{"formula": "TlCdF3", "sg": "I4/mcm", "xc": "PBE", "D_calc [g cm⁻³]": 6.96, "energy relative to competing phases [meV/atom]": -27, "crystal binding energy relative to isolated atoms [eV atom⁻¹]": 3.27, "measured": "TlCdF3 (perovskite (cubic), Pm-3m): density 7.309 g/cm³ (298 K, X-ray)"}
{"formula": "Cl₆CuMnRb₂", "sg": "Cmcm", "xc": "r²SCAN+U+rVV10", "mean atomic volume [Å^3/atom]": 23.7}
{"formula": "CrO₃V", "sg": "R3c", "case": "start: r²SCAN", "xc": "DFT (r²SCAN)", "r2SCAN mean-field band gap underlying one-shot GW [eV]": 0.90}
{"formula": "Cs2Np2O7", "sg": "I4/mmm", "xc": "r2SCAN", "heat of formation [eV atom⁻¹]": -2.77}
{"formula": "GeScTi", "sg": "Pnma", "xc": "PBEsol", "mean atomic volume [Å^3/atom]": 18.0}
{"formula": "HfO₆Ta₂Ti", "sg": "P-1", "xc": "PBE", "mean atomic volume [Å^3/atom]": 13.8}
{"formula": "Na2LiScO2(N3)2", "sg": "Cm", "xc": "r²SCANh", "mean atomic volume [Å^3/atom]": 11.4}
{"formula": "GaGeHSr", "sg": "P3m1", "xc": "HSE06", "heat of formation [eV atom⁻¹]": -0.53}